{"compound": "GeNbTe6", "space_group": "Pm", "method": "r2SCAN+D4", "E_exf [meV Å⁻²]": 26.3, "exfoliation energy E_exf (dispersion term omitted) [meV Å⁻²]": 13.18}